Simulation summary

tungsten disilicide (WSi2) (I4/mmm), Ta hopping between interstitial positions by RPBE on r2SCAN geometries (remark: not checked against measurements; may not be converged with the cell's size) → highest saddle-point energy along the Ta diffusion path relative to bulk Ta 9.47 eV